{"compound": "La4O2TeS3", "space_group": "Cm", "method": "r²SCAN+D3(BJ)", "electron effective mass [mₑ]": 0.52}
{"compound": "TiRhP", "space_group": "F-43m", "method": "HSE06", "electron effective mass [mₑ]": 0.57}
{"compound": "Cu2CdSiS3Se", "space_group": "Cm", "method": "BLYP+U", "electron effective mass [mₑ]": 0.15}
{"compound": "RbAsCl3F", "space_group": "P1", "method": "LDA", "electron effective mass [mₑ]": 1.77}
{"compound": "KRbNa2Cd2Te4", "space_group": "C222", "method": "TASK", "electron effective mass [mₑ]": 0.27}
{"compound": "YScInN3", "space_group": "P3m1", "method": "PBEsol", "electron effective mass [mₑ]": 0.47}
{"compound": "Ga4InN5", "space_group": "Immm", "method": "r2SCAN", "electron effective mass [mₑ]": 0.28}
{"compound": "CuAl5O8", "space_group": "F-43m", "method": "PBEsol+D3(BJ)", "electron effective mass [mₑ]": 0.38}
{"compound": "Mg2ZrS2O2", "space_group": "Cm", "method": "optPBE-vdW", "remark": "doubtful", "electron effective mass [mₑ]": 1.61}
{"compound": "Sn2SSeTe2", "space_group": "C2", "method": "r2SCAN", "remark": "doubtful", "electron effective mass [mₑ]": 0.14}
{"compound": "YAgO2", "space_group": "P2/m", "method": "rMS-RPBEl", "electron effective mass [mₑ]": 0.39}
{"compound": "Be2Zn4S2TeSe3", "space_group": "C2", "method": "PBEsol", "electron effective mass [mₑ]": 0.17}